With PBEsol + a Boltzmann size-effect model, we obtain for tetragonal YAu2Si2 [No. 139] (monocrystalline, zero surface specularity, mean over crystallographic orientations) (remark: not checked against measurements; its bulk resistivity comes from a calculation that missed its lab check) a ρ(295 K) of a square wire, w = h = 5 nm of 49.2 μΩ-cm, a ρ(295 K) of a square wire, w = h = 10 nm of 32.7 μΩ-cm, a ρ(295 K) of a square wire, w = h = 20 nm of 24.4 μΩ-cm and a ρ(295 K) of a square wire, w = h = 50 nm of 19.5 μΩ-cm.

With RPBE + a Boltzmann size-effect model, we obtain for L12 NbZn3 [No. 221] (monocrystalline, zero surface specularity, mean over crystallographic orientations) (remark: not checked against measurements; its bulk resistivity comes from a calculation that missed its lab check) a ρ(295 K) of a square wire, w = h = 5 nm of 42.5 μΩ-cm, a ρ(295 K) of a square wire, w = h = 10 nm of 27.3 μΩ-cm, a ρ(295 K) of a square wire, w = h = 20 nm of 19.6 μΩ-cm and a ρ(295 K) of a square wire, w = h = 50 nm of 15.1 μΩ-cm.

Calculations on cubic MgAg2In [No. 225] (monocrystalline, zero surface specularity, mean over crystallographic orientations) with r2SCAN + spin-orbit coupling + a Boltzmann size-effect model (remark: not checked against measurements; its bulk resistivity comes from a calculation that missed its lab check; the lattice has imaginary phonons at 295 K in one or more functionals) yield a ρ(295 K) of a square wire, w = h = 5 nm of 30.0 μΩ-cm, a ρ(295 K) of a square wire, w = h = 10 nm of 18.2 μΩ-cm, a ρ(295 K) of a square wire, w = h = 20 nm of 12.2 μΩ-cm and a ρ(295 K) of a square wire, w = h = 50 nm of 8.53 μΩ-cm.

With r2SCAN + a Boltzmann size-effect model, we obtain for TiNiSi-type ScRuSi (monocrystalline, zero surface specularity, mean over crystallographic orientations) (remark: not checked against measurements; its bulk resistivity comes from a calculation that missed its lab check) a ρ(295 K) of a square wire, w = h = 5 nm of 113 μΩ-cm, a ρ(295 K) of a square wire, w = h = 10 nm of 96.9 μΩ-cm, a ρ(295 K) of a square wire, w = h = 20 nm of 89.1 μΩ-cm and a ρ(295 K) of a square wire, w = h = 50 nm of 84.7 μΩ-cm.